| Formula | Symmetry | Case | Functional | Remark | Result |
|---|---|---|---|---|---|
| tungsten telluride | - | two-dimensional crystal | PBE | - | mean distance to the nearest neighbour 2.736 Å; height between the outermost atoms 3.626 Å; lattice constant a 3.548 Å; mean distance from the Te site to its 3 nearest neighbours 2.736 Å |
| C1 N1 Nb1 W1 | Pmma | -4.5% biaxial strain in the (001) plane, other dimensions held | r2SCAN | - | mean distance to the nearest neighbour 2.117 Å; shortest distance from W to its first shell of neighbours 2.108 Å; longest distance from W to its first shell of neighbours 2.146 Å |
| Cd3HgS3Se | P3m1 | +3.6% shear strain between [1-100] and [11-20] | PBE | - | mean distance to the nearest neighbour 2.591 Å; shortest distance from Se to its first shell of neighbours 2.667 Å; longest distance from Se to its first shell of neighbours 2.695 Å |
| Ir1 Pt1 Si2 | P2₁/m | +1.5% biaxial strain in the (001) plane, other dimensions held | PBE | - | mean distance to the nearest neighbour 2.434 Å; shortest distance from Ir to its first shell of neighbours 2.419 Å; longest distance from Ir to its first shell of neighbours 3.052 Å |
| gadolinium tantalate | P2/c | +3% biaxial strain in the (001) plane, other dimensions held | PBEsol | - | mean distance to the nearest neighbour 2.003 Å; shortest distance from O to its first shell of neighbours 1.893 Å; longest distance from O to its first shell of neighbours 2.015 Å |
| Nb1 O6 Ru1 Sr2 | I4/m | +1.6% biaxial strain in the (001) plane, other dimensions held | PBEsol | - | mean distance to the nearest neighbour 2.131 Å; shortest distance from Ru to its first shell of neighbours 1.999 Å; longest distance from Ru to its first shell of neighbours 2.025 Å |
| MoSeTe | - | sheet, -0.75% biaxial strain in its plane | PBEsol | - | mean distance to the nearest neighbour 2.588 Å; height between the outermost atoms 3.933 Å; shortest distance from Mo to its first shell of neighbours 2.491 Å; longest distance from Mo to its first shell of neighbours 2.795 Å |
| Bi4 Ni3 | C2/m | +3% biaxial strain in the (001) plane, other dimensions held | PBE | - | mean distance to the nearest neighbour 2.789 Å; shortest distance from Bi to its first shell of neighbours 2.783 Å; longest distance from Bi to its first shell of neighbours 2.862 Å |
| Hf3 N8 Sn3 | R3̄m | on the lattice of Ge3Sn3N8 | PBEsol | - | mean distance to the nearest neighbour 2.010 Å; mean distance from the Hf site to its first shell of neighbours 2.034 Å |
| K3 Nb2 O9 Ta1 | P4mm | +1.5% shear strain between [110] and [001] | PBEsol | doubtful: the cells may differ in a second way, such as a distortion that only some of them made, so their differences needn't come from the stated change | mean distance to the nearest neighbour 2.089 Å; shortest distance from O to its first shell of neighbours 1.898 Å; longest distance from O to its first shell of neighbours 2.132 Å |
| Nb1 Ta5 | P2/m | +2.4% uniaxial strain along [001], other dimensions held | PBEsol | - | mean distance to the nearest neighbour 2.835 Å; shortest distance from Ta to its first shell of neighbours 2.835 Å; longest distance from Ta to its first shell of neighbours 3.361 Å |
| Co1 Pd1 Pt1 Ru1 | Pmmm | on the lattice of CoPtPdNi | PBE | - | mean distance to the nearest neighbour 2.637 Å; mean distance from the Ru site to its 12 nearest neighbours 2.667 Å |
| NaNbO3 | R3m | +4.5% shear strain between [1-100] and [11-20] | PBEsol | - | mean distance to the nearest neighbour 2.009 Å; shortest distance from Nb to its first shell of neighbours 1.863 Å; longest distance from Nb to its first shell of neighbours 2.145 Å |
| Hf1 O8 Si2 Sn1 | Pmmm | on the lattice of SnGeSi2O8 | PBE | - | mean distance to the nearest neighbour 1.846 Å; mean distance from the Hf site to its 6 nearest neighbours 1.986 Å |
| ordered PdGe₀.₅Si₀.₅ | Pmc2₁ | +1.5% shear strain between [001] and [010] | PBE | - | mean distance to the nearest neighbour 2.480 Å; shortest distance from Ge to its first shell of neighbours 2.506 Å; longest distance from Ge to its first shell of neighbours 2.900 Å |
| B4 Ga3 In1 O12 | R32 | -2.4% biaxial strain in the (0001) plane, other dimensions held | PBE | - | mean distance to the nearest neighbour 1.496 Å; shortest distance from O to its first shell of neighbours 1.353 Å; longest distance from O to its first shell of neighbours 1.377 Å |